Computed values

Formula	Space group	System	Functional	Remark	Result
silicon-doped zinc blende Al₀.₆₇Sc₀.₃₃N, 18.8% of cation sites, with vacancy compensation on 6.25% of cation sites	-	relaxed lattice parameters and positions (zero stress), one Al₂₀Sc₁₆Si₉N₄₈ SQS, no configurational averaging	r²SCAN	not checked against measurements	ΔE relative to wurtzite 90.1 meV per formula unit
adatom of silicon on the Si–Ta-terminated (110) facet of Ta₂Si in the CuAl₂ structure	-	unreconstructed surface, lowest-energy termination	RPBE	the same calculation in r2SCAN missed its lab check on pure metals' adatoms; this ideal face wouldn't be stable in equilibrium	energy barrier to migration parallel to [001] 0.97 eV; diffusion barrier E_m perpendicular to [001] 0.97 eV
cubic SrTiO3	Pm-3m	interstitial Cu	HSE	a lower state may be missing; this method missed its lab check on levels	PL FWHM (300 K, electron capture, initial charge +3) 0.74 eV
Al(CH₃)₂Cl + SiH₂ → Al(SiH₂CH₃)(CH₃)Cl (insertion, gas phase)	-	-	r²SCAN-D4//ωB97X-D3(BJ)	-	heat of reaction ΔH at 298 K -240.3 kJ mol⁻¹
(0001) surface of ruthenium with every fcc hollow occupied by one hydrogen atom	-	N atom (in C11H24N3Zr, which has no bond to the surface; bonded to H, 2 C and Zr) of reacted ZrCp(NMe2)3 (turned into C11H24N3Zr (with H from the slab, with no bond to the surface)), surface coverage 0.99 nm⁻²	r²SCAN on r²SCAN+rVV10 geometries	other products may be lower; the hole is probably overscreened in this small cell; a charge-transfer final state, so the main line may lie higher	QTAIM charge of N in the presence of the core hole, including the hole's charge -1.24 e; adsorbate Bader electron gain in the core-hole state (overstates charge transfer) 0.53
MoO₂F₂(a) + SiH₃(a) → MoO₂F(a) + SiH₃F(a) on a Mo(110) surface	-	-	optB88-vdW//rev-vdW-DF2	this method puts whole depositions too far uphill	reaction energy E_rxn, non-interacting separate adsorbates -0.40 eV
Se-vacancy defect in suspended monolayer GeSe with the puckered, black-phosphorus-like structure	-	-	HSE	-	stable charge state at midgap Fermi level 0.00 e; upper end of the range of stable charges 1 e; lower limit of the stable charge-state range -2 e
adsorbed Al(C₂H₅)₂Cl on Al-terminated Al₃Ta(110)	-	-	optB88-vdW//rev-vdW-DF2	the same calculation in rev-vdW-DF2 missed its lab check; some starts fell apart, so it may be short-lived	energy of adsorption (negative = exothermic) -1.69 eV; energy of formation from Al(s), CH₄(g), HCl(g) and H₂(g) -0.19 eV
amorphous In-Ga-Zn oxide (In:Ga:Zn = 1:1:2)	-	O atom (bonded to 2 In and 2 Zn; 2.96 Å from the defect) at interstitial H (charge -1; as H on metal; nearest metals Zn at 1.7 Å, In at 2.1 Å, Zn at 2.3 Å, Ga at 2.6 Å and In at 3.2 Å)	r²SCAN	such values missed their lab check; a learned potential made the glass; usually not the lowest form at this charge; the sign means little, as η is near 1	¹⁷O quadrupolar coupling constant C_Q 1.84 MHz; EFG tensor asymmetry 0.94
alpha-aluminum oxide	R3̄c	iridium-for-aluminum substitution (Ir_Al), ground-state configuration in each charge state	DD-r²SCAN	the supercell may bias an open shell's anisotropy; not checked against measurements	lowest principal value of the elastic dipole tensor for q = +1, E_F = E_VBM (positive = expansive) 8.8 eV; intermediate principal value of the force dipole tensor (elastic dipole, positive for dilation of the crystal) in the +1 charge state, E_F at the valence band top 8.8 eV; maximum principal elastic dipole, charge +1, E_F − E_VBM = 0 (positive for expansion) 16.2 eV
W₃Ni₂N	P4₁32	after r2SCAN structural relaxation	LAK	-	ρ₀λ product (constant mean free path approximation) 40.0 ×10⁻¹⁶ Ω m²
gaseous HfCp2Me2⁻	-	doublet, anion of: bis(cyclopentadienyl)dimethylhafnium	ωB97X-D3(BJ)	more diffuse functions might bind the anion more; the ion is at best metastable	ZPE 6.432 eV